Al(CH3)2 on Al/Ir-terminated IrAl(110) at an initial Al adatom coverage of 3.9 × 10¹⁴ cm⁻², lateral cell area: 1.02 nm²
functional: rev-vdW-DF2
nearest surface Ir distance from adsorbate Al: 2.68 angstrom
shortest bond from adsorbate Al to surface Al: 3.06 angstrom
Al–C bond length in the adsorbate: 2.00 angstrom
C–H bond length in the adsorbate: 1.10 angstrom